Simulation summary

GGA-PBEsol run on Cd2Sn2As3P (space group Fmm2) finished: volume per atom = 27.1 Å³/atom
HISS+SOC run on Li4Sc3InTe8 (space group C2/m, No. 12) finished: calculated Eg = 0.47 eV
HISS run on Ta4Nb4CN3 (space group P3m1, No. 156), neutral missing N atom (site 2 of 3), 48-atom supercell finished: density of states within about 0.4 eV of the Fermi energy = 0.377 states/eV per atom
r²SCAN run on CsCl-type LaTl (space group Pm-3m) finished: E_form = -0.54 eV per atom
optPBE-vdW run on Cr3Si-type V3Ge, substitutional Mo impurity at the vanadium site, doped with 4.17% molybdenum finished: density of states within about 0.4 eV of the Fermi energy = 1.262 states/eV per atom
SevenNet-0 (machine-learned potential) run on Ti3Ru(0 1 0) (space group Cmcm, No. 63), 17.7 Å thin film finished: surface formation energy = 1.69 J/m^2
r²SCAN+rVV10 run on Ge2O3 (space group R-3, No. 148) finished: calculated Eg = 3.14 eV
GGA-PBEsol run on MgCu2-type BaPt2, substitutional Pd impurity at the Pt site, 1 of 16 replaced finished: substitution energy E_sub = 0.19 eV
r²SCAN run on SrVO3 (space group P21/m), (010) surface, 5.9 Å film finished: maximum site-projected spin moment = 0.826 Bohr magnetons
r²SCAN run on GdPdAl(10-10) (space group P-62m, No. 189), 12.4 Å thin film finished: work function = 2.93 eV
PET-OMat-S (machine-learned potential) run on RhCo5Ni(11-20) (space group R3m, No. 160), 5.0 Å thin film finished: surface formation energy = 2.35 J/m^2
WC run on Y5Hf3N8 (space group R-3m, No. 166) finished: density of states within about 0.4 eV of the Fermi energy = 0.190 states/eV per atom
r²SCAN run on ordered Ga2Se0.5S1.5Te (space group Cm, No. 8) finished: isotropic shear modulus μ (Hill approximation) = 21.15 GPa, VRH Young's modulus = 51.22 GPa, E_mix (ref. Ga2Se2Te and Ga2S2Te, both I41md) = 0.852 meV per atom, Voigt-Reuss-Hill Poisson ratio ν_VRH = 0.211, aggregate compressional wave velocity VP = 3.622 km/s, shear sound speed (polycrystalline) = 2.192 km/s
SOGGA run on Ti2Nb2MoNi (space group P4mm, No. 99) finished: density of states within about 0.4 eV of the Fermi energy = 1.067 states/eV per atom, E_mix (ref. Ti4MoNi and Nb4MoNi, both P4/mmm) = -18.15 meV per atom
MACE-MPA-0+D3(BJ) (machine-learned potential) run on Ag6SiSO8 (space group I4_1/amd, No. 141) finished: E_form = -1.09 eV per atom
MACE-MPA-0 (machine-learned potential) run on V6MoFe (space group P4/mmm, No. 123), neutral missing Mo atom, 32-atom supercell, referenced to the pure elements finished: energy of formation = 3.27 eV